{"compound": "m-zirconia", "system": "F-for-O substitution paired with a Ga-for-Zr substitution (FO–GaZr), charge +1, spin 1/2, on the O site with 3 Zr at a mean 2.09 Å, about C1 symmetry, nucleus: Zr with 7 O at 2.04 to 2.33 Å, 2.33 Å from the atom with the most spin", "method": "DD-PBE0 on HSE06 geometries", "remark": "a lower, rearranged state exists", "⁹¹Zr quadrupole coupling constant CQ [MHz]": -37.8, "Voronoi atomic spin population ρ [electrons]": -0.011}
{"compound": "ordered Hf0.5Zr0.5O2", "space_group": "Pc, No. 7", "system": "F-for-O substitution paired with a Sc-for-Hf substitution (FO–ScHf), polar orthorhombic phase, Hf and Zr in alternate (001) planes, charge +1, spin 1/2, on the O site with 2 Hf and 1 Zr at a mean 2.11 Å, about C1 symmetry, nucleus: Zr with 7 O at 2.09 to 2.24 Å, 2.16 Å from the atom with the most spin", "method": "HSE06", "remark": "a lower, rearranged state exists", "⁹¹Zr quadrupole coupling constant CQ [MHz]": 14.6, "quadrupolar asymmetry parameter ηQ": 0.24, "Voronoi atomic spin population ρ [electrons]": -0.013, "atomic s spin population ρs (PAW sphere) [electrons]": -0.003, "p-projected spin magnetization within the atom's PAW sphere [electrons]": -0.001, "atomic d spin population ρd (PAW sphere) [electrons]": -0.010}
{"compound": "zircon-type ZrSiO4", "system": "F-for-O substitution paired with a P-for-Si substitution (FO–PSi), charge +1, spin 1/2, about Cs symmetry, nucleus: Zr with 7 O at 2.11 to 2.27 Å and 1 F at 2.23 Å, 3.53 Å from the atom with the most spin", "method": "r2SCAN on HSE06 geometries", "remark": "this charge is never the stable one", "⁹¹Zr quadrupole coupling constant CQ [MHz]": -25.4, "Voronoi atomic spin population ρ [electrons]": 0.015}